DFT results

V6CN2 in P312, using the Ta6CN2 cell parameters; DFT (PBEsol); mean density of states in a window of roughly ±0.2 eV centred on E_F: 0.767 states/eV per atom
fcc Cu; r2SCAN meta-GGA; mean density of states in a window of roughly ±0.2 eV centred on E_F: 0.282 states/eV per atom; Fermi velocity averaged over the Fermi surface: 11.55 10⁵ m/s
Hg2O in Pn-3m; DFT-LDA (remark: doubtful); mean density of states in a window of roughly ±0.2 eV centred on E_F: 0.229 states/eV per atom
VHfSe2Te2, sheet, using the HfTaSe2Te2 cell parameters; DFT (PBEsol); mean density of states in a window of roughly ±0.2 eV centred on E_F: 0.515 states/eV per atom; spin polarization ratio near the Fermi energy: 67.34 %; maximum spin magnetic moment on a single atom: 1.327 μ_B
InB3Sb4 in R3m; DFT (PBE) (remark: doubtful); mean density of states in a window of roughly ±0.2 eV centred on E_F: 0.291 states/eV per atom
ordered Hf0.25Ti0.75N in C2/m, (001) plane strained biaxially by +4.5%, remaining dimensions unchanged; revTPSS; mean density of states in a window of roughly ±0.2 eV centred on E_F: 0.492 states/eV per atom
Al2RhRu in Fm-3m, using the RuCoAl2 cell parameters; DFT (PBE); mean density of states in a window of roughly ±0.2 eV centred on E_F: 0.268 states/eV per atom; Fermi velocity averaged over the Fermi surface: 8.366 10⁵ m/s; shear modulus (VRH average): 144.1 GPa; E_VRH: 366.4 GPa; single-crystal elastic constant C11: 458.5 GPa; single-crystal elastic constant C12: 171.1 GPa
ordered Hf0.25Zr0.75 in P63/mmc; BLYP; mean density of states in a window of roughly ±0.2 eV centred on E_F: 0.952 states/eV per atom